compound, case, theory, μ(R = 1.4 Å) [D], μ(R = 1.5 Å) [D], μ(R = 1.6 Å) [D], μ(R = 1.8 Å) [D], μ(R = 2 Å) [D], μ(R = 2.2 Å) [D]
isolated neutral Ne–S atom pair, "lowest electronic state found, positive if the S end is positive", scalar-relativistic r²SCAN, -3.23, -2.83, -2.46, -1.76, -1.15, -0.72